DFT results

| Formula | Symmetry | System | Theory | Remark | (+2/+1) transition level above the bulk valence band maximum for the defect in bulk material [eV] | (+1/0) transition level above the bulk valence band maximum for the defect in bulk material [eV] |
|---|---|---|---|---|---|---|
| GaAs | F-43m, cubic | substitutional As on the Ga site at the Ga-core 90° Shockley partial, Burgers vector 1/6⟨112⟩, line along ⟨110⟩, glide plane (111), core structure: glide set, with the double-period reconstruction, one defect per 16.0 Å of line | r²SCAN | not checked against measurements | 0.22 | 0.61 |